Simulation summary

Pd4LaSe2 [P4_2/mnm, tetragonal] by r2SCAN => mean Bader basin volume (La) 21.2 Å³, mean Bader basin volume (Pd) 17.0 Å³, mean Bader basin volume (Se) 19.4 Å³